compound; space group; system; theory; remark; mean atomic volume [Å3/atom]
Cu4ZnHgGe2S2Se6; Cm; -; GAM; -; 23.8
UIr2Ge2; I4/mmm; under biaxial strain of +2% in the (001) plane; DFT-PBEsol; not the ground state; 17.5